Simulation summary

short-circuited VN(111)/AlN(0001)/VN(111) capacitor with a wurtzite film and V-terminated electrodes, sharp-interface monodomain model, 8 cation planes, VN (NaCl prototype, Fm-3m) strained to the film's in-plane cell by r2SCAN+rVV10 (remark: not checked against measurements) -> lowest eigenvalue of the in-plane strain tensor of the electrode matched to the film (tension positive) -5.6 %, higher principal misfit strain in the electrode fitted to the film (+ tensile, − compressive) -5.6 %
short-circuited Ag(001)/PbTiO3(001)/Ag(001) capacitor with a tetragonal P4mm film, 17 cation planes thick, ending in TiO2, fcc Ag strained to fit the film, abrupt single-domain model by r2SCAN+rVV10 (remark: not checked against measurements) -> lowest eigenvalue of the in-plane strain tensor of the electrode matched to the film (tension positive) -5.0 %, higher principal misfit strain in the electrode fitted to the film (+ tensile, − compressive) -5.0 %